First-principles data

Calculations on a Xe atom (no bond to the surface) of reacted XeF2 (split into Xe (with no bond to the surface) and 2 × F (on Si)) on silicon (100) surface (2×1) whose dimers each carry one hydrogen atom and one NH2 group, with all the groups on the same side of the row (adsorbate coverage of 0.85 per nm²) with r2SCAN ΔSCF on r2SCAN+rVV10 geometries (remark: its lab check passed, but had no case like this; other products may be lower) yield an E_B(Xe 3d5/2) (adsorbate-free surface E_vac = 0, calibrated to one experimental line) of 675.13 eV.

With RPBE ΔSCF on r2SCAN+rVV10 geometries, we obtain for a Xe atom (no bond to the surface) of reacted XeF2 (split into Xe (with no bond to the surface) and 2 × F (on Ta)) on bare Ta(110) (coverage 0.81 per nm²) (remark: its lab check passed, but had no case like this; other products may be lower) a binding energy of the Xe 3d5/2 photoemission line (zero at the Fermi level, calibrated using one measured line) of 670.41 eV.